Computed values

According to PBE, Ca3LaBi3 [R3c, rhombohedral] has a net magnetic moment of 0.00 μB/atom. According to r2SCAN, Mn2FeCl6 [Pnnm, orthorhombic] has a net magnetic moment of 0.00 μB/atom.